First-principles data

compound	symmetry	system	functional	remark	m_e* [m_e]
Ca₃SnTi₂O₉	No. 65	-	LDA+U	-	1.18
Ag₂SnF₆	No. 162	-	PBE+D3	-	0.47
Ag3AsS3	R3c	-3.6% biaxial strain in the (0001) plane, other dimensions held	DFT (PBE)	doubtful	0.38
Pt₂ZrTiS₈	-	atomically thin sheet, cell parameters taken from Hf₂ZrTiS₈	DFT (PBE)	doubtful	0.81
MgSnZn₂O₄	No. 8	[001] axis strained uniaxially by +4.5%	DFT-LDA	-	0.22
YScSi₂O₇	No. 5	(001) in-plane biaxial strain of +1.5%, no out-of-plane cell relaxation	DFT (PBE)	-	2.20
YInAlGaO₆	No. 146	(0001) in-plane biaxial strain of +1%, no out-of-plane cell relaxation	r2SCAN+D3(BJ)-ATM	-	0.35
Cd4SSe2Te	Pm	+2% biaxial strain in the (001) plane	SCAN	-	0.09
GeSi13	R3m	+2% biaxial strain in the (0001) plane, other dimensions held	DFT (PBE)	-	0.28
RbBSe3	P21/c	+1.6% biaxial strain in the (100) plane, other dimensions held	DFT (PBE)	-	0.83
K₄AgAlSn₂	No. 12	-	DFT (PBEsol)	doubtful: the gap is so narrow that the bands may be inverted	0.31
HfZrSi2O8	I-4m2	+1.2% uniaxial strain along [100]	DFT (PBE)	doubtful	2.20
ScGa4Al3N8	Pm	-	DFT-LDA	-	0.25
Li6PAs	P-6m2	-	optB86b-vdW	-	0.29
ScInN2	R-3m	-	optB88-vdW	-	0.73
defect chalcopyrite mercury selenogallate	-	under uniaxial strain of +1.5% in the [001] direction, other dimensions fixed	DFT (PBE)	-	0.11